At the r²SCAN+rVV10 with HSE06 band edges level, Y on Sr's site in SrSeO3 in P21/c (in the growth that favours it most) shows a formation energy for E_F in the middle of the band gap of 1.50 eV.
According to DFT-r2SCAN, a (001) slab of Tb2BiO2 in No. 139 (outermost layer half a plane of Bi, subsurface Tb) has a perpendicular relaxation of the outermost bismuth atoms away from the slab's central plane of -0.05 Å.